Calculated properties

Crystal; Space group; Case; Functional; net spin moment [Bohr magnetons per atom]
SrCr4Se8; No. 166; AFM, alternating (10-10) planes; PBEsol; 0.00